Computed values

Compound, Theory, Remark, E_elec(products) − E_elec(reactants) [eV], Gibbs free energy of reaction at 200 °C and 1 bar partial pressure of each gas [eV], Gibbs free energy of reaction at 300 °C and 1 bar partial pressure of each gas [eV], Gibbs free energy of reaction at 400 °C and 1 bar partial pressure of each gas [eV]
the reaction WOCl4(g) + CO(g) → W(s) + CO2(g) + 2 Cl2(g), r2SCAN+rVV10//rev-vdW-DF2, "this method missed its lab check, putting depositions too far uphill", 4.31, 3.83, 3.73, 3.63
reaction Zr(N(CH3)2)4(g) + 3 Al(CH3)3(g) → ZrAl3(s) + 4 CH3NCH2(g) + 5/2 C2H6(g) + 4 CH4(g), optB88-vdW//rev-vdW-DF2, "this method missed its lab check, putting depositions too far uphill", 1.01, -2.30, -2.96, -3.60